tetragonal WMgSr$_{2}$O$_{6}$, (110) face
functional: band alignment in G0W0 (on r2SCAN's bands)
remark: from the mean of two faces 1.6 eV apart
ionisation energy by G0W0: 6.84 eV
electron affinity by G0W0: 1.75 eV